DFT results

[r2SCAN] Sc4CuAg (space group F-43m): unscreened plasma energy of free electrons = 1.26 eV, lowest plasmon = 12.20 eV, plasmonic quality −ε1/ε2 at 633 nm = 0.06, sunlight absorbed by an opaque piece = 44 %, daylight through a 10 nm film = 25 %, mean interband ε2 from 800 to 2500 nm = 36